Calculated properties

ordered Sb₀.₅P₀.₅AsAl (#119), under 2 GPa
functional: DFT (PBEsol)
volume: 24.1 Å³ per atom

Ga2AlN3 (Imm2), +1% uniaxial strain along [010]
functional: r2SCAN meta-GGA
remark: without LO-TO splitting
top optical phonon: 705 cm⁻¹